Simulation summary

Formula & Symmetry & Case & Functional & Remark & Substitution energy [eV] \\
\hline
ordered Hf0.875Zr0.125N & P-1 & C(N) (site 3 of 4), site fraction 1/16 & MACE-MPA-0 (machine-learned potential) & - & 1.08 \\
In7P6Sb & Cm & Cd substituting for In (site 5 of 7), 1 in 21 & DFT-PBEsol & - & 0.16 \\
AlB2-type TiB2 & P6/mmm & Bi substituting for Ti, 1 in 8 & DFT (r2SCAN) & - & 10.52 \\
Zr2Ti3Si4 & P21/c & In(Si) (next to 1 Si, 5 Ti and 3 Zr), site fraction 1/16 & DFT-PBEsol & - & 2.52 \\
Pt3In4 & R-3m & Cd(In) (7-fold site), site fraction 1/16 & DFT-PBEsol & - & 0.42 \\
scheelite-type strontium molybdate & - & Al(Mo), site fraction 1/4 & AM05 & doubtful: it includes the strain energy of another functional's geometry & 5.90 \\
CaMgSb & I4/mmm & Hf(Ca), site fraction 1/18 & r2SCAN+SOC & doubtful: it includes the strain energy of another functional's geometry & 2.09 \\
ordered WS0.5Se1.5 & P3m1 & Sb(W) (site 4 of 4), site fraction 1/12 & DFT-PBEsol & doubtful: it includes the strain energy of another functional's geometry & 4.55 \\
blue gold (AuIn2) & - & Ir(In), site fraction 1/16 & hybrid DFT (HSE06) & doubtful: it includes the strain energy of another functional's geometry & 2.10 \\
CoGa2 & Fddd & Ni(Co), site fraction 1/12 & r2SCAN+rVV10 & doubtful: it includes the strain energy of another functional's geometry & -0.48 \\
CoNi3Cu2Al6 & Amm2 & Pb(Al) (next to 6 Al, 2 Cu and 6 Ni), site fraction 1/12 & hybrid DFT (HSE06) & - & 2.60 \\
In2GaAsSb2 & I-4m2 & Al(In), site fraction 1/10 & hybrid DFT (HSE06) & - & -0.29 \\
Ca2Au3Bi & P6/mmm & Mg(Ca) (next to 12 Au and 2 Ca), site fraction 1/12 & hybrid DFT (HSE06) & - & 1.63 \\
D0c Pt3Al & - & Pd(Pt) (site 1 of 2), site fraction 1/24 & DFT (r2SCAN) & - & 0.12 \\
ZrCuGe2 & P4/nmm & Ni substituting for Cu, 1 in 8 & DFT (r2SCAN) & - & -0.17 \\
In4N2PAs & P3m1 & Te substituting for P, 1 in 4 & DFT-PBEsol & - & 0.62 \\
BaCuAlSi2 & I-4m2 & Sn(Si), site fraction 1/10 & SevenNet-0 (machine-learned potential) & - & -0.07 \\
SrZn11 & I41/amd & Ag(Zn) (site 3 of 3), site fraction 1/22 & DFT (LDA) & doubtful: it includes the strain energy of another functional's geometry & -0.09 \\
A15 Nb3Te & - & Re(Nb), site fraction 1/24 & hybrid DFT (HSE06) & - & 1.38 \\
Ta2Se & P4/nmm & Pt substituting for Ta (13-fold site), 1 in 16 & r2SCAN+D3(BJ) & - & 0.00 \\
In7GaP6Sb2 & Cm & Ge(In) (site 4 of 5), site fraction 1/14 & PET-OMat-S (machine-learned potential) & - & 0.69 \\
Zr2AgS4 & I41/amd & Hf(Zr), site fraction 1/8 & PET-MAD-S 1.6 (machine-learned potential) & - & 0.09 \\
Sc3Ru2In3 & P-62m & Cd substituting for In, 1 in 9 & MACE-MPA-0 (machine-learned potential) & - & 0.29 \\
KCd2F5 & Immm & S(F) (3-fold site), site fraction 1/20 & DFT-PBEsol & - & 4.73 \\
L12 Ag3In & - & Ni(Ag), site fraction 1/24 & vdW-DF2 & - & 0.45 \\
Ba2ZnO3 & C2/c & Ge substituting for Zn, 1 in 4 & DFT (r2SCAN) & - & 1.06 \\
Ru2NiAgAl6 & C2 & Zn(Al) (site 4 of 6), site fraction 1/18 & BEEF-vdW & doubtful: it includes the strain energy of another functional's geometry & 0.73 \\
RuO2 (ruthenium dioxide) & P42/mnm & Pd(Ru), site fraction 1/8 & DFT (r2SCAN) & - & 1.81 \\
Fe4CoB2Si & Fmmm & Ga(B), site fraction 1/8 & DFT-PBEsol & doubtful: it relaxed to a cell whose proportions differ from the given one's by over 8% & 2.15 \\
YUO4 & I41/amd & Pa substituting for U, 1 in 4 & DFT-PBEsol & - & -1.66 \\
monazite-type lanthanum arsenate & - & Si(As), site fraction 1/4 & DFT (r2SCAN) & doubtful: two programs disagree under PBEsol & -2.24 \\
Au4InSn2 & Pbam & Ag(Au) (next to 2 Au, 2 In and 3 Sn), site fraction 1/16 & DFT-PBEsol & - & 0.39 \\